DFT results

r²SCAN gives a free-standing 4.01 nm thick (110) film of Mo in Im-3m (18 atomic layers, 300 K, current along [001]) (remark: not checked against measurements) a ballistic conductance per width (Fermi level shifted by -0.2 eV) of 60.3 G₀/nm, a ballistic conductance per width (Fermi level shifted by -0.1 eV) of 61.9 G₀/nm, a ballistic conductance per width (Fermi level shifted by +0.1 eV) of 66.5 G₀/nm and a ballistic conductance per width (Fermi level shifted by +0.2 eV) of 70.1 G₀/nm. r2SCAN+rVV10//rev-vdW-DF2 gives the reaction SiBrCl* → SiBr* + Cl* on Si-terminated NbSi2(10-12) (remark: not checked against measurements) a reaction energy (each species adsorbed separately) of -1.00 eV. transition-state theory on rev-vdW-DF2//r2SCAN+rVV10 gives the reaction CHO2* → H* + CO2 at a full inhibitor layer of HCOOH (bound by HCOOH → CHO2* + ½ H2; 6.7 per nm²) on clean (111) surface of copper (1.48 nm² supercell) (remark: r2SCAN+rVV10 missed its lab check on layers' densities and losses; a higher saddle may lie on the way; other bonds change too) a Arrhenius activation energy of the forward reaction (250 °C) of 0.73 eV, a log10 of the rate constant of the forward reaction in s⁻¹ (250 °C) of 6.8 and a log10 of the reverse rate constant in s⁻¹ (250 °C) of 4.6. B2GP-PLYP-D3(BJ)//ωB97X-D3(BJ) predicts that dissociative ionization of gaseous TiF(OH) to TiF⁺ + OH + 2e⁻ by electron impact (remark: not checked against measurements) has a thermochemical threshold energy at 0 K of 12.20 eV. PBEsol ΔSCF on r2SCAN+rVV10 geometries predicts that an N atom (in NH2; bonded to 2 H, and to 2 Ir of the surface) of the adsorbed product of the step NH3 → NH2* + H* (NH3 dissociates at a bond to H) on pristine iridium (111) substrate (at a coverage of 0.98/nm²) (remark: the product may have lower forms) has a core-level N 1s binding energy (from the Fermi level, calibrated to one measured line) of 398.54 eV. optB88-vdW//r2SCAN+rVV10 predicts that the reaction O-H* + Ru(tmm)(CO)3 → O-Ru(CO)3(tmm·H)* (Ru(tmm)(CO)3 = tricarbonyl(trimethylenemethane)ruthenium) on β-Si3N4(0001) with 6.0 OH/nm² and 6.0 NH/nm² (1.50 nm² supercell) (remark: r2SCAN+rVV10 missed its lab check on barriers; a lower path may exist; the slab has a lower form) has an activation barrier (from the adsorbed state) of 1.38 eV and a transition-state energy (relative to the separated reactants) of 0.68 eV. scalar-relativistic r2SCAN predicts that an isolated neutral N–Cr atom pair (lowest state identified, atoms colliding head-on, vs. initial relative kinetic energy) (remark: not checked against measurements) has a distance of closest approach (at 1000 eV) of 0.3501 Å and a distance of closest approach (at 3000 eV) of 0.2166 Å. PBE0-D3(BJ)/SMD//B3LYP-D4 gives the aqueous SiH(OH)2-GeH3 + HF reaction (Si–Ge cleavage, SiGe cluster model) (1 M etchant, 3 more waters treated explicitly, associative channel) (remark: this method missed its lab check; in ωB97M-V/SMD it lies below a neighboring minimum, so is no barrier from that side) a Gibbs energy of the third transition state relative to the separated reactants (H transfer, 25 °C) of 28.8 kJ/mol. HSE06 ΔSCF on r2SCAN geometries gives an arsenic–arsenic defect pair (As_Si–As_Si) in diamond cubic Si in Fd-3m, #227 (charge 0, atom: As with 3 Si at 2.40 Å, part of the defect) (remark: such values missed their lab check; one k-point can split like atoms by about 0.3 eV) a core-level As 3d binding-energy shift (relative to As on Si's site at charge +1) of -1.28 eV. r2SCAN+rVV10 predicts that one Ir atom on defect-free freestanding single-layer 1H-MoSe2 (adsorbed state, relaxed) has a Bader charge of Ir of -0.07 e, a Hirshfeld moment of Ir of 0.56 μB, a net spin moment of 1 μB, a shortest Ir-Se distance of 2.33 Å and a shortest Ir-Mo distance of 2.71 Å. CCSD(T)//ωB97X-D3(BJ) predicts that the gas-phase dissociative electron attachment e⁻ + SeH(NEtMe) → SeH + NEtMe⁻ (remark: not checked against measurements) has a thermochemical threshold energy at 0 K of 1.41 eV. r²SCAN gives hafnium-doped SnO2 (space group P42/mnm) with 6.25% of the tin substituted (1.7×10²¹ dopant atoms/cm³) (neutral dopants in a periodic supercell, undoped r2SCAN lattice parameters) (remark: not checked against measurements) a mean linear lattice strain if the cell were freed of 0.060 %, a lattice strain along c if the cell were freed of 0.019 %, a lattice strain perpendicular to c if the cell were freed of 0.080 %, a linear lattice strain per dopant density of 0.35 Å³ and a calculated change in the band gap from the dopants' lattice strain alone of -0.019 eV. HSE06 on r2SCAN geometries predicts that an O atom (bonded to 3 Ga; to 4 Ga without the defect; 3.75 Å from the defect) at an O vacancy holding two H (charge 0; as two H on metals; the missing O was bonded to 3 Ga; nearest metals Ga at 1.6 Å, Ga at 2.2 Å, Ga at 3.1 Å, Zn at 3.2 Å and Ga at 3.3 Å) in amorphous Ga-Zn oxide (Ga:Zn = 2:1) (remark: such values missed their lab check; a learned potential made the glass) has a quadrupole coupling C_Q of ¹⁷O of 4.75 MHz. DFT-LDA predicts that polar orthorhombic (Pca21) Hf0.75Zr0.25O2 with Ba on 3.12% of the cation sites and compensating vacancies on 1.56% of the O sites (stress-free, one quasi-random Hf23Zr8BaO63 cell) (remark: not checked against measurements) has a mean optical permittivity of 5.23. optB86b-vdW on r2SCAN geometries gives vacancy-mediated migration of silicon in NNb2 in P-31m, #162 (substitutional on the Nb site, paired with V_Nb) (remark: the same calculation in r2SCAN missed its lab check) an activation energy of diffusion at a fixed vacancy concentration of 2.26 eV. CCSD(T)//PBE0-D3(BJ) predicts that the gas-phase reaction WBr2 → WBr + Br (remark: a ground state's spin is unsure) has a bond dissociation enthalpy at 298 K of 376.0 kJ/mol. r2SCAN-D4/SMD//B3LYP-D4 gives the cleavage of the Ge–H bond in the SiGe cluster model Ge(SiH3)2(OH)–H by HF in aqueous solution (1 M etchant, 3 more waters treated explicitly, associative channel) (remark: this method missed its lab check) a Gibbs energy of the reactant complex relative to the separated reactants (25 °C) of 14.7 kJ/mol, a Gibbs energy of the first transition state relative to the separated reactants (Ge-F forms and 4 H transfers, 25 °C) of 52.8 kJ/mol, a Gibbs energy of the intermediate relative to the separated reactants (adduct, 25 °C) of 11.7 kJ/mol, a Gibbs energy of the second transition state relative to the separated reactants (Ge-H breaks and 4 H transfers, 25 °C) of 104.7 kJ/mol and a Gibbs energy of the product complex relative to the separated reactants (25 °C) of -3.8 kJ/mol. HSE06 on r2SCAN+rVV10 geometries predicts that a two-quintuple-layer α-In2Se3 slab with stacking sequence AbBcA-BaCcB and both tetrahedral sides turned away from the van der Waals gap (biaxial strain ε = -4%, site order: bottom to top, uppercase = anion) (remark: not checked against measurements; a layer's own planes slip at some shifts, so it may keep its form only by symmetry) has a valence band maximum relative to the vacuum above (at 0.17 of the way from Γ to M) of -5.135 eV, a share of the valence band maximum on layer 1 from the bottom of 54 %, a share of the valence band maximum on layer 2 from the bottom of 46 %, a conduction band minimum relative to the vacuum above (at Γ) of -3.753 eV, a share of the conduction band minimum on layer 1 from the bottom of 49 % and a share of the conduction band minimum on layer 2 from the bottom of 51 %. PBEsol ΔSCF on r2SCAN+rVV10 geometries predicts that a Si atom (in C2H7NSi; bonded to H and N, and to 2 Ru and Al of the surface) of reacted SiH3(NMe2) (split into C2H7NSi (on Al and Ru) and 2 × H (on Ru)) on clean RuAl(110) (at a coverage of 1.00/nm²) (remark: not checked against measurements; other products may be lower) has a core-level Si 2p3/2 binding-energy shift (relative to Si bonded to 3 H and N in gaseous SiH3(NMe2), after adding the adsorbate-free surface's work function) of -2.52 eV. HSE06 on r2SCAN geometries predicts that an In atom (bonded to 5 O and 1 H; to 6 O without the defect; 2.07 Å from the defect) at an O vacancy holding two H (charge 0; as two H on metals; the missing O was bonded to 2 In and 2 Ga; nearest metals Ga at 2.1 Å, In at 2.1 Å, Ga at 2.2 Å, In at 2.5 Å and Ga at 3.3 Å) in amorphous indium gallium oxide with an atomic In:Ga ratio of 3:1 (remark: such values missed their lab check, which had only other elements; a learned potential made the glass; the sign means little, as η is near 1) has a quadrupole coupling C_Q of ¹¹⁵In of -224 MHz. B2GP-PLYP-D3(BJ)//ωB97X-D3(BJ) predicts that the gas-phase ion-pair formation e⁻ + MoCp2(NH2)2 → MoCp(NH2)2⁺ + Cp⁻ + e⁻ (remark: not checked against measurements; a ground state's spin is unsure) has a thermochemical threshold energy at 0 K of 6.75 eV. r2SCAN + T-matrix and Boltzmann transport gives zinc substituting for zirconium in monoclinic O2Zr in P2_1/c, #14 (defect charge -2, concentration 1e20 cm⁻³, carrier-phonon scattering not included) (remark: this method missed its lab check on dopants that give free carriers; the host's anharmonic force constants fit less well than usual) a mean phonon-defect scattering rate from the mass change alone (1.5 THz) of 0.040 ns⁻¹, a mean phonon-defect scattering rate from the mass change alone (2 THz) of 0.13 ns⁻¹, a mean phonon-defect scattering rate from the mass change alone (3 THz) of 0.88 ns⁻¹, a mean phonon-defect scattering rate from the mass change alone (4 THz) of 3.1 ns⁻¹, a mean phonon-defect scattering rate from the mass change alone (6 THz) of 11 ns⁻¹ and a mean phonon-defect scattering rate from the mass change alone (8 THz) of 12 ns⁻¹. B2GP-PLYP-D3(BJ)//ωB97X-D3(BJ) predicts that the dissociative (e,2e) reaction of gas-phase ZrF(OH)2 leading to neutral Zr(OH)2 and the F⁺ ion (remark: not checked against measurements; a ground state's spin is unsure) has a thermochemical threshold energy at 0 K of 24.34 eV. ωB97M(2) with measured sublimation enthalpies and rev-vdW-DF2's formation energy of the solid gives the reaction 14 Al(CH3)2Cl(g) + TiI4(g) → Al3Ti(s) + 7 Al(CH3)Cl2(g) + 4 AlI(g) + 21 CH3(g) (remark: the same calculation in ωB97M-V missed its lab check) a reaction enthalpy at 298 K of 42.71 eV.